Simulation summary

Crystal, Space group, Case, Theory, Remark, Result
Cd2MgS2Te, P3m1, -, r2SCAN meta-GGA, -, electron effective mass m* 0.17 m_e
spinel zinc gallate, -, at 3 GPa, r2SCAN meta-GGA, -, atomic volume 10.2 Å³/atom
Na2InGaSe4, I-42m, -, r2SCAN+D3(BJ)-ATM+SOC, -, atomic volume 28.1 Å³/atom
ZrW2Mo5, I4/mmm, -, EAM (force field), -, B0 259 GPa
MoWGe2Si2, C2/m, -, DFT (PBEsol), -, lowest optical-branch frequency at the BZ center (negative for an imaginary mode) 133.4 cm⁻¹; λep 0.123; conduction-electron mean free path at 300 K 23.27 nm
Mg2CdZnTe4, P-4m2, -, r2SCAN meta-GGA, -, a 4.521 Å; cell length c 12.85 Å; mass per unit volume 4.660 g cm⁻³; mean NN distance 2.754 Å; d_min(Mg–first shell) 2.785 Å; d_max from Mg to its first coordination shell 2.792 Å
ordered In0.5Ga0.5Sb, P-4m2, +1.8% shear strain between [110] and [001], PET-MAD-S 1.6 (machine-learned potential), -, strain-induced change in total energy 0.988 meV atom⁻¹; shear stress τ 0.560 GPa
Ag3AsS4, Pmn21, -, r2SCAN meta-GGA, -, "calculated direct gap Eg,dir 0.845 eV"
AgGa2AsSe2, I-4m2, -, DFT-LDA, doubtful: it includes the strain energy of another functional's geometry, formation enthalpy -0.33 eV atom⁻¹
ScRh2PtB, P4/mmm, -, optB88-vdW, -, average DOS within approximately ±0.2 eV of the Fermi level 0.062 states/eV per atom
AlGa2PO7, Cm, -, r2SCAN+D4, -, formation enthalpy -2.53 eV atom⁻¹
W, Im-3m, "+2.25% uniaxial strain along [110], other dimensions held", r2SCAN meta-GGA, -, mean NN distance 2.744 Å; d_min(W–first shell) 2.744 Å; d_max from W to its first coordination shell 2.785 Å
ordered HgSi0.25Ge0.75, R3m, -, PET-OMat-S (machine-learned potential), -, atomic volume 27.8 Å³/atom
platinum disulfide, P6_3mc, -, r2SCAN+rVV10, -, "calculated direct gap Eg,dir 1.251 eV"
NaPtPS2O2, Ima2, -, EV93, doubtful, electron effective mass m* 1.81 m_e
Rb2AsCl5, I4mm, -, r2SCAN meta-GGA, without LO-TO splitting, ω_max(Γ) 383 cm⁻¹
In4GaP3Sb2, R3m, -, PET-OMAD-S (machine-learned potential), -, second-order elastic constant C44 20.71 GPa; νH 0.315; empirical Vickers hardness estimate 3.380 GPa; longitudinal acoustic velocity (polycrystalline average) 3.996 km s⁻¹; polycrystalline transverse sound velocity 2.078 km s⁻¹; θD from the mean sound velocity 228.8 K
Ni2Ag2SnSb, P4mm, -, OFR2, -, atomic volume 16.7 Å³/atom
Pb2Be4S3Se3, P3m1, on the lattice of Hg2Be4S3Se3, DFT-LDA, doubtful: the gap is so narrow that the bands may be crossed or inverted, calculated band gap 0.08 eV
Ga3TeSe2, Cm, -, PET-OMAD-S+D3(BJ) (machine-learned potential), -, atomic volume 24.6 Å³/atom
GaAl2NAs2, Imm2, -, HSE06 hybrid DFT, doubtful, calculated band gap 0.40 eV
Ta3ZrVN5, P3m1, -, DFT (PBEsol), -, formation enthalpy -1.33 eV atom⁻¹
Sn2PbSi, P3m1, -, DFT (PBEsol), -, atomic volume 32.1 Å³/atom
LaSn2Ge2, P-3m1, -, DFT (PBEsol), -, atomic volume 25.9 Å³/atom